Computed values

| Formula | Space group | Case | Theory | Remark | Result |
|---|---|---|---|---|---|
| zincite (ZnO) | - | Mg–vacancy complex (Mg<sub>Zn</sub>–Vac<sub>Zn</sub>), Q = 0, S = 1, ~C1 | HSE06 | - | net spin on all the Mg atoms 0.00 electrons; net spin on all the O atoms 1.97 electrons; net spin on all the Zn atoms 0.03 electrons |
| electron-induced heterolytic dissociation Co(CO)(NO)(PH3) → Co(NO)(PH3)⁻ + CO⁺ in the gas phase | - | - | ωB97M-V//ωB97X-D3(BJ) | not checked against measurements; spin-contaminated | thermochemical threshold energy at 0 K 14.97 eV |
| [BiCl<sub>2</sub>(H<sub>2</sub>O)<sub>6</sub>]+ in aqueous media | - | triangular dodecahedron, spin multiplicity 1 | B3LYP-D4/C-PCM with no outer waters | - | bond length from Bi to Cl 2.640 Å; shortest bond length from Bi to water 2.549 Å; longest bond length from Bi to water 2.729 Å |
| the reaction cyclo[CCHCH(O)CHCHCH]* → cyclo[CCCH(O)CHCHCH]* + H* on Ir(211) | - | - | rev-vdW-DF2 | not checked against measurements | reaction energy (each species adsorbed separately) -0.39 eV |
| hydroxylated α-Al2O3(0001), with 15.3 bridging OH per nm² | - | band of the Si-O stretch of O bonded to two Al and Si (one mode per cell) at the reacting site after the step O-H* + SiCl4 → O-SiCl3* + HCl, 1.4 nm² cell | PBEsol | not checked against measurements; the product may have lower forms; rough, from few k-points | infrared intensity (per cell, summed over both in-plane directions) 16 km/mol |
| pristine Al(111) | - | Mo atom (bonded to 2 O and 2 Cl, and to 2 Al of the surface) of intact adsorbed MoO2Cl2, coverage = 0.91/nm2 | r²SCAN ΔSCF on r²SCAN+rVV10 geometries | its lab check passed, but had no case like this; partly dissociated, with a bond stretched by over 18%; its calibration, in a metal, may not carry over; at best metastable, as a reacted form is lower; less sure for a transition metal in a compound | core-level Mo 3d5/2 binding energy (from the Fermi level, calibrated to one measured line) 228.56 eV |
| surface reaction CHCHCHC_ads → CCHCHC_ads + H_ads on single-crystal Ni(111) | - | - | harmonic transition-state theory on r²SCAN+rVV10//rev-vdW-DF2 | the same calculation in rev-vdW-DF2 missed its lab check on barriers | log10 of the forward rate constant in s⁻¹ (200 °C) 8.8; log10 of the forward rate constant in s⁻¹ (300 °C) 9.6; log10 of the forward rate constant in s⁻¹ (400 °C) 10.2; log10 of the backward rate constant in s⁻¹ (300 °C, per site at unit coverages) 8.8 |
| ZrB<sub>2</sub> | P6/mmm | dissolved Mo, Δμ<sub>i</sub> ≤ 0 and vacancy E<sub>f</sub> ≥ 0 as the only bounds on the rich limits, no limits from other compounds | PBEsol on r²SCAN geometries | the same calculation in r2SCAN missed its lab check; may not be converged with the cell's size; this route is in doubt | equilibrium activation energy of diffusion by Zr vacancies, from its most stable site (Zr-rich) 11.79 eV; equilibrium activation energy of diffusion by Zr vacancies, from its most stable site (B-rich) 8.55 eV |
| butanal adsorbed on diamond(100)-(2×1), with one H on each dimer atom | - | intact molecule, surface coverage 0.99 nm^-2 | r²SCAN+rVV10 | - | shortest nonbonded distance from adsorbate C to surface H 2.58 Å |
| TaBr3 adsorbed on Al-terminated Al3Ta(110) | - | - | rev-vdW-DF2 | this method missed its lab check on binding energies | harmonic free energy of adsorption at 10 Pa (200 °C) -2.74 eV; harmonic free energy of adsorption at 10 Pa (300 °C) -2.45 eV; harmonic free energy of adsorption at 10 Pa (400 °C) -2.16 eV |
| gas-phase dissociative electron attachment e⁻ + Ta(NtBu)(NMe2)2 → Ta(NMe2)2⁻ + NtBu | - | - | r²SCAN-D4//ωB97X-D3(BJ) | not checked against measurements | thermochemical threshold energy at 0 K 5.85 eV |
| TaB2 | P6/mmm | Co on B's site | RPBE on r²SCAN geometries | not checked against measurements | solution energy (against bulk Co and bulk B) -0.53 eV |